DFT results

When RbNa2Bi in Fm-3m, no. 225 is calculated with r²SCAN+rVV10, Reuss's bound at 300 K, the r2SCAN+rVV10 bulk modulus (Reuss average) at 300 K is 16.5 GPa.